Simulation summary

With HSE06, we obtain for Pb3Cd2S5 (space group I4/mmm) (+1.5% biaxial strain parallel to (100), zero out-of-plane strain) a calculated band gap of 1.2 eV.

With BEEF-vdW, we obtain for Zr3TaC2N2 (space group R-3m) a calculated band gap of 0.0 eV.